Simulation summary

Calculations on Na2AgAcCl6 [R3] with r2SCAN+rVV10 yield a mean Bader basin volume (Na) of 9.0 Å³, a mean Bader basin volume (Ag) of 20.8 Å³, a mean Bader basin volume (Ac) of 25.1 Å³ and a mean Bader basin volume (Cl) of 33.6 Å³.

Calculations on C6H8O2 [C2/m] with r2SCAN+rVV10 yield a mean Bader basin volume (C) of 7.8 Å³, a mean Bader basin volume (H) of 6.1 Å³ and a mean Bader basin volume (O) of 13.6 Å³.

With r2SCAN+rVV10, we obtain for AlPS$_4$ (aluminum thiophosphate) [P$\bar{4}$2c, tetragonal] a shear modulus of 10.9 GPa, a Young's modulus of 27.7 GPa, a Poisson ratio of 0.27, a density of 2.14 g/cm³, a hydrostatic bulk modulus of 16.0 GPa and a universal anisotropy index of 5.5.

With r2SCAN+rVV10, we obtain for C$_{10}$H$_7$N$_3$O$_5$Zn [Cc, monoclinic] a nearest neighbours (O–H) of 0.98 Å, a nearest neighbours (C–H) of 1.08 Å, a nearest neighbours (C–O) of 1.24 Å, a nearest neighbours (C–N) of 1.31 Å, a nearest neighbours (C–C) of 1.38 Å and a nearest neighbours (Zn–O) of 1.92 Å.

With r2SCAN+rVV10, we obtain for CuAu-ordered InAlAs$_2$ [P$\bar{4}$m2, tetragonal] a mean electron effective mass of 0.10 m_e.

Calculations on Mg$_2$CuAgBi$_2$ [Pm, monoclinic] with r²SCAN yield a plasma frequency of 2.76 eV, a rms Fermi velocity of 6.59 ×10⁵ m/s, a resistivity times mean free path of 44.6 ×10⁻¹⁶ Ω m², a lowest plasma frequency of 2.67 eV, a highest plasma frequency of 2.88 eV and a resistivity times mean free path along best axis of 40.6 ×10⁻¹⁶ Ω m².

With r2SCAN shifted to the HSE06 gap, we obtain for pyrochlore La2Hf2O7 [Fd-3m] a refractive index at long wavelengths of 2.00, an electronic permittivity of 4.00, a refractive index at 589 nm of 2.03, a Abbe number of 46, an onset of direct absorption at 1 per μm of 6.15 eV and a calculated onset above band gap of 0.17 eV.

With r2SCAN+rVV10 shifted to the HSE06 gap, we obtain for CoCd4Po5 [I-4] a refractive index at 589 nm (across c) of 3.15 and a refractive index at 589 nm (along c) of 3.17.